DFT results

r2SCAN+rVV10 gives Ni single atom + V_Se(top) in free-standing InSe monolayer (adsorption from the upper side, relaxed) a Bader charge of Ni of -0.02 e, a Hirshfeld moment of Ni of 0.00 μB, a net spin moment of 0 μB, a shortest Ni-Se distance of 2.25 Å and a shortest Ni-In distance of 2.50 Å. DFT-r2SCAN predicts that a Ni$_{\mathrm{Ru}}$ center in RuAl (space group Pm$\bar{3}$m) has a Bader charge of Ni of -1.07 e, a magnetic moment of Ni of 0.0 μB, a relaxation volume of -2.6 Å³, a shortest Ni-Al distance of 2.58 Å and a shortest Ni-Ru distance of 2.95 Å. r2SCAN+rVV10 gives a single Ni atom on unsupported pristine monolayer hexagonal BN at 2% equibiaxial tensile strain (at its adsorption site) a Bader charge of Ni of 0.18 e, a Hirshfeld moment of Ni of 0.00 μB, a net spin moment of 0 μB, a shortest Ni-N distance of 1.83 Å and a shortest Ni-B distance of 2.27 Å. DFT-r2SCAN gives nickel diffusion via vacancies in MoSi$_{2}$ (space group I4/mmm) (Si-site substitutional–vacancy pair, vacancy also on the Si site) a Bader charge of Ni (in the lowest state) of -0.14 e, a magnetic moment of Ni (in the lowest state) of 0.68 μB, a relaxation volume (in the lowest state) of -1.9 Å³, a shortest Ni-Si distance (in the lowest state) of 2.42 Å and a shortest Ni-Mo distance (in the lowest state) of 2.60 Å. r2SCAN on r2SCAN+rVV10 geometries gives a surface Ni atom (bonded to H and 4 Si, and to Si of the adsorbate; 0.2 Å above the adsorbate-free surface's top heavy atom; one of 2 alike) beside intact adsorbed Si2H6 on bare NiSi(010), in the setting Pnma, whose b is the shortest axis (coverage 0.89 per nm²) (remark: the thin slab distorts; the surface is metastable, as it has a lower form; at best metastable, as a reacted form is lower) a Bader charge of Ni (ground state) of -0.47 e and a Bader charge of Ni (with the core hole, counting its charge) of -0.07 e. DFT-r2SCAN gives an interstitial Ni impurity in hydrogenated silicon nitride dielectric (amorphous SiN:H, [H] = 20 at.%) (charge state 0, averaged over the lowest-energy site in each cell) (remark: the glass is a bond-switching model) a Bader charge of Ni of -0.08 e and a net spin moment of 0 μB. DFT-r2SCAN predicts that Ni dissolved interstitially in a-SiCN:H with 39% H (charge state 0, averaged over cells) (remark: the glass is a bond-switching model; a saddle is unconfirmed) has a Bader charge of Ni (at the transition state of migration) of 0.09 e, a net spin moment (at the transition state of migration) of 0 μB, a distance from Ni to its nearest atom (at the transition state of migration) of 1.65 Å and a strain energy of the glass (at the transition state of migration) of 0.99 eV. DFT-r2SCAN predicts that Ni on Au's site at the top of the slip by 1/6[11-2] on (111) in Au (space group Fm-3m) has a Bader charge of Ni (on the site nearest the fault plane) of 0.39 e, a distance from Ni to its nearest atom (on the site nearest the fault plane) of 2.767 Å, a Bader charge of Ni (far from the fault) of 0.39 e, a distance from Ni to its nearest atom (far from the fault) of 2.845 Å and a relaxation volume (far from the fault) of -6.3 Å³. r2SCAN+rVV10 predicts that Ni adatom on free-standing 1T-phase PtSe$_{2}$ monolayer with a single Pt monovacancy (adsorption from the upper side, relaxed) has a Bader charge of Ni of 0.35 e, a Hirshfeld moment of Ni of 0.00 μB, a net spin moment of 0 μB, a shortest Ni-Se distance of 2.11 Å and a shortest Ni-Pt distance of 2.55 Å. r2SCAN on r2SCAN+rVV10 geometries gives a surface Ni atom (bonded to 6 Al and 4 Ni, and to Cl of the adsorbate; 0.1 Å below the adsorbate-free surface's top heavy atom) beside reacted GaCl3 (split into Cl2Ga (on Al and Ni) and Cl (on Al and Ni)) on bare NiAl(110) surface (adsorbed at an areal density of 1.08/nm²) (remark: other products may be lower) a Bader charge of Ni (ground state) of -1.40 e and a Bader charge of Ni (with the core hole, counting its charge) of -0.63 e. DFT-r2SCAN gives a Ni$_{\mathrm{N}}$ center in ZrN (space group Fm$\bar{3}$m) a Bader charge of Ni of -1.82 e, a magnetic moment of Ni of 0.0 μB, a relaxation volume of 9.9 Å³ and a shortest Ni-Zr distance of 2.39 Å. rev-vdW-DF2 gives one Ni atom on free-standing monolayer 1H-TaS2 with one S vacancy in the upper face (where it lands from above) a Bader charge of Ni of -0.32 e, a Hirshfeld moment of Ni of 0.00 μB, a net spin moment of 0 μB and a shortest Ni-Ta distance of 2.50 Å.